Calculated properties

hafnium nitride, (11-20)-oriented film, ~8 Å thick
functional: HSE12
work function: 3.70 eV

Y4InSe3(100) slab [I4/mmm, no. 139], slab thickness = 11.6 Å
functional: HSE06
work function: 3.24 eV

Ru2Si(001) slab [C2/m, no. 12], slab thickness = 5.4 Å
functional: PBEsol
work function: 4.76 eV

Co5Ga6 [Immm], (001) surface, 12.0 Å film
functional: HSE06
work function: 4.64 eV

TiNb2Cu [P4mm], (110) surface, 4.6 Å film
functional: r2SCAN
work function: 4.30 eV

BaSrZnAl(11-20) slab [R3m, no. 160], slab thickness = 6.7 Å
functional: r2SCAN
work function: 2.84 eV

potassium bismuth sulfide(10-10) slab [P-3m1, no. 164], slab thickness = 3.5 Å
functional: r2SCAN
work function: 5.11 eV

V2CoPd(110) slab [P4/mmm, no. 123], slab thickness = 5.5 Å
functional: r2SCAN+rVV10
work function: 4.53 eV

HfVGa [P4/nmm], (100) surface, 5.5 Å film
functional: HISS
work function: 3.87 eV

Pb5S2SeTe2(010) slab [C2/m, no. 12], slab thickness = 6.5 Å
functional: PBEsol
work function: 4.37 eV

BaAg2Al, (11-20)-oriented film, thickness ≈ 11 Å, indices referred to the ordered cell, Li substituted for the outermost Ag
functional: BLYP
work function: 2.10 eV

CaAg2In, (10-10) film, about 8 Å thick (on the ordered crystal's own axes), with Zn for the outermost Ag
functional: r2SCAN
work function: 3.32 eV

V5Si(100) slab [Cmmm, no. 65], slab thickness = 4.1 Å
functional: PBEsol
work function: 4.66 eV

ZrReS4 [C2/m, no. 12], two-dimensional crystal, 3L
functional: rVV10
work function: 5.90 eV

BaIrRh2In4 [R-3m], (10-10) surface, 3.9 Å film
functional: HSE06
work function: 3.69 eV

HfAu2Al(10-10) slab [P63/mmc, no. 194], slab thickness = 7.6 Å
functional: r2SCAN
work function: 4.34 eV